DFT results

crystal, method, work of separation [J/m²], shortest distance across [Å], contact potential [eV]
β′-TaRu(101) on a cubic Nb3Sn(110) substrate, r2SCAN+rVV10, 4.99, 2.70, 1.01